* V17S32 (No. 12): r2SCAN theoretical energy band gap 0.00 eV
* NbS2 (No. 40): HSE06 theoretical energy band gap 0.34 eV [measured: NbS2 (phase not stated): band gap = 0 eV (a metal, no gap)]